Simulation summary

Crystal	Space group	Case	Method	Result
Sc2TiO5	P21/m	(10-2) surface	r2SCAN	surface energy 1.0 J/m²
HgHf2	P63/mmc	-	r2SCAN	V/N 22 Å³ per atom
ThTe2	P-3m1	-	r2SCAN	V/N 42 Å³ per atom
full-Heusler GaVFe2	-	-	r2SCAN	V/N 12 Å³ per atom